Simulation summary

Task: estimate the DFT-r2SCAN result for a Zn atom (bonded to 4 O; 3.90 Å from the defect) at an O vacancy (charge 0; the missing O was bonded to 1 Ga and 2 Zn; nearest metals Zn at 1.6 Å, Zn at 1.6 Å, Ga at 1.6 Å, Zn at 3.2 Å and Zn at 3.4 Å) in a-GaZnO (Ga:Zn = 1:5) (remark: such values missed their lab check; a learned potential made the glass).
Answer: ⁶⁷Zn quadrupole coupling constant (C_Q) 27.0 MHz and asymmetry parameter of the nuclear quadrupole interaction 0.48

Task: estimate the HSE06 on r2SCAN geometries result for a Zn atom (bonded to 4 O at 1.93 to 2.08 Å) in amorphous mixed oxide of indium, gallium and zinc in the atomic proportions 2:1:3 (no defects, quench #7) (remark: such values missed their lab check; a learned potential made the glass).
Answer: ⁶⁷Zn quadrupole coupling constant (C_Q) 25.5 MHz

Task: estimate the HSE06 on r2SCAN geometries result for a Zn atom (bonded to 4 O at 1.93 to 2.03 Å) (the higher in coupling of 2 such) in amorphous In-Ga-Zn oxide (In:Ga:Zn = 1:3:6) (defect-free, quenched sample 8) (remark: such values missed their lab check; a learned potential made the glass).
Answer: ⁶⁷Zn quadrupole coupling constant (C_Q) 26.3 MHz

Task: estimate the DFT-r2SCAN result for a Zn atom (bonded to 4 O at 1.93 to 2.07 Å) in a-InZnO (In:Zn = 1:5) (no defects, quench #6) (remark: such values missed their lab check; a learned potential made the glass; the sign means little, as η is near 1).
Answer: ⁶⁷Zn quadrupole coupling constant (C_Q) -20.8 MHz and asymmetry parameter of the nuclear quadrupole interaction 0.94

Q: What does LAK on r2SCAN geometries give for a Zn atom (bonded to 4 O; 2.81 Å from the defect) at interstitial H (charge +1; as a hydroxyl; nearest metals Ga at 2.4 Å, In at 2.6 Å, In at 2.7 Å, Zn at 2.8 Å and In at 3.0 Å) in amorphous In-Ga-Zn oxide (In:Ga:Zn = 3:1:1) (remark: such values missed their lab check; a learned potential made the glass)?
A: The ⁶⁷Zn quadrupole coupling constant (C_Q) is 12.1 MHz.

Q: What does LAK on r2SCAN geometries give for a Zn atom (bonded to 4 O; 2.91 Å from the defect) at interstitial H (charge +1; as a hydroxyl; nearest metals In at 2.6 Å, In at 2.7 Å, In at 2.7 Å, Zn at 2.9 Å and Ga at 2.9 Å) in amorphous mixed oxide of indium, gallium and zinc in the atomic proportions 5:1:6 (remark: such values missed their lab check; a learned potential made the glass; includes a lasting rearrangement of the glass)?
A: The ⁶⁷Zn quadrupole coupling constant (C_Q) is 16.4 MHz.

Task: estimate the DFT-r2SCAN result for a Zn atom (bonded to 4 O; 3.81 Å from the defect) at interstitial H (charge -1; as H on metal; nearest metals Zn at 1.6 Å, Zn at 1.7 Å, Zn at 2.0 Å, Zn at 2.7 Å and Zn at 3.4 Å) in a-GaZnO (Ga:Zn = 1:2) (remark: such values missed their lab check; a learned potential made the glass; usually not the lowest form at this charge).
Answer: ⁶⁷Zn quadrupole coupling constant (C_Q) -7.8 MHz and asymmetry parameter of the nuclear quadrupole interaction 0.44

Q: What does HSE06 on r2SCAN geometries give for a Zn atom (bonded to 3 O; to 4 O without the defect; 2.60 Å from the defect) at an O vacancy (charge +2; the missing O was bonded to 1 In and 3 Zn; nearest metals Zn at 2.2 Å, Zn at 2.2 Å, In at 2.6 Å, Zn at 2.6 Å and Zn at 3.5 Å) in a-InZnO (In:Zn = 1:3) (remark: such values missed their lab check; a learned potential made the glass)?
A: The ⁶⁷Zn quadrupole coupling constant (C_Q) is 54.4 MHz.

Task: estimate the HSE06 on r2SCAN geometries result for a Zn atom (bonded to 4 O; 2.44 Å from the defect) at interstitial H (charge +1; as a hydroxyl; nearest metals Zn at 2.3 Å, Zn at 2.4 Å, Zn at 2.4 Å, Zn at 2.6 Å and Ga at 3.6 Å) in amorphous Ga-Zn oxide (Ga:Zn = 1:1) (remark: such values missed their lab check; a learned potential made the glass).
Answer: ⁶⁷Zn quadrupole coupling constant (C_Q) 31.7 MHz

Task: estimate the DFT-r2SCAN result for a Zn atom (bonded to 5 O at 1.93 to 2.24 Å) in a-InZnO (In:Zn = 2:1) (no defects, quench #7) (remark: such values missed their lab check; a learned potential made the glass).
Answer: ⁶⁷Zn quadrupole coupling constant (C_Q) -21.7 MHz and asymmetry parameter of the nuclear quadrupole interaction 0.17

Q: What does DFT-r2SCAN give for a Zn atom (bonded to 4 O at 1.91 to 2.04 Å) in a-InZnO (In:Zn = 1:2) (no defects, quench #6) (remark: such values missed their lab check; a learned potential made the glass)?
A: The ⁶⁷Zn quadrupole coupling constant (C_Q) is 29.7 MHz and the asymmetry parameter of the nuclear quadrupole interaction is 0.62.

Task: estimate the HSE06 on r2SCAN geometries result for a Zn atom (bonded to 4 O at 1.94 to 2.06 Å) in amorphous mixed oxide of indium, gallium and zinc in the atomic proportions 1:3:2 (no defects, quench #8) (remark: such values missed their lab check; a learned potential made the glass).
Answer: ⁶⁷Zn quadrupole coupling constant (C_Q) -19.1 MHz